Calculated properties

compound & symmetry & method & calculated bandgap energy [eV] \\
\hline
CuTi4V7O28 & P1 & r²SCAN & 0.9 \\